First-principles data

crystal  space group  theory  result
Mn4Ni15Ga  #123  DFT (r2SCAN)  m(Ga) -0.04 μ_B
Hf3NiCu2  Cmmm  DFT (r2SCAN)  m(Cu) 0.04 μ_B
Ce2Pd2In  #127  DFT (r2SCAN)  m(Ce) 0.84 μ_B
AlCr4S8  F-43m  DFT (r2SCAN)  m(Cr) 2.65 μ_B
La2Fe2Al  #127  DFT (r2SCAN)  m(La) -0.20 μ_B; m(Fe) 2.55 μ_B; m(Al) -0.09 μ_B
Hf2ZrFe9  R-3m  DFT (r2SCAN)  m(Hf) -0.58 μ_B; m(Zr) -0.61 μ_B
FeCr2O4  I41/amd  r2SCAN+U  m(Fe) -3.32 μ_B; m(Cr) 2.45 μ_B
SrEuH2Br2  #99  DFT (r2SCAN)  m(Eu) 6.74 μ_B
eta-W3Co3N  -  DFT (r2SCAN)  m(W) 0.08 μ_B
CrTi3V2(PO4)6  #146  r2SCAN+U  m(Cr) 2.39 μ_B
RbAgCeBr5  C2/c  r2SCAN+U  m(Ce) 1.01 μ_B
KNiU2S4  #63  DFT (r2SCAN)  m(Ni) -0.31 μ_B; m(U) 2.25 μ_B
Rb2KNpF8  I-4m2  r2SCAN+U  m(Np) 1.80 μ_B
Am2SnS5  #55  DFT (r2SCAN)  m(Am) 5.99 μ_B
FrEuMo2O8  #164  r2SCAN+U  m(Eu) 5.91 μ_B
Na3Tl3CrBr8  #12  r2SCAN+U+rVV10  m(Cr) 3.61 μ_B
Rb3CeSb2Te6  #12  r2SCAN+rVV10  m(Ce) 1.05 μ_B
CeOF  P4/nmm  r2SCAN+U  m(Ce) 0.93 μ_B
LaY3Ga2  #26  DFT (r2SCAN)  m(La) 0.26 μ_B
CrSnO2  #194  r2SCAN+U  m(Cr) 2.51 μ_B
CsK2VCl6  #146  r2SCAN+U+rVV10  m(V) 1.77 μ_B
C12H28Cl2CuN4O10  P-1  r2SCAN+rVV10  m(Cu) 0.59 μ_B
(H3O)2UF6  #12  r2SCAN+rVV10  m(U) 1.65 μ_B
Sc3Fe7Cu2  #166  DFT (r2SCAN)  m(Cu) 0.09 μ_B
Mn2Ni2IrPtAl2  P-4m2  DFT (r2SCAN)  m(Mn) 3.78 μ_B; m(Ir) 0.45 μ_B; m(Pt) 0.25 μ_B
Y2CrZnC  P4/mmm  DFT (r2SCAN)  m(Y) -0.04 μ_B; m(Cr) 2.31 μ_B; m(Zn) -0.15 μ_B; m(C) -0.24 μ_B
Sr2MnO3Cl  #129  r2SCAN+U  m(Mn) 3.35 μ_B
YbFe2Ge2  #139  DFT (r2SCAN)  m(Yb) -0.08 μ_B; m(Fe) 2.75 μ_B; m(Ge) -0.06 μ_B
CuZrTiS4  #74  DFT (r2SCAN)  m(Zr) 0.06 μ_B; m(Ti) 0.48 μ_B
RbSrPuBr6  P-31c  r2SCAN+rVV10  m(Pu) 4.80 μ_B
Zr4Zn  #87  DFT (r2SCAN)  m(Zr) 0.07 μ_B
Ti2VFe5B2  #127  DFT (r2SCAN)  m(Ti) -0.12 μ_B; m(V) -0.22 μ_B